Formula; Symmetry; Case; Functional; Density of states within about 0.4 eV of the Fermi energy [states/eV per atom]; Electron spin polarization in an energy window around EF [%]; net μ_spin per cell [Bohr magnetons]; Maximum local spin moment [Bohr magnetons]
Mn₆ZrGe₆; P6/mmm; Ga_{Ge} (site 2 of 3), with 16.7% gallium; r²SCAN; 0.407; -3.84; 12.46; 2.353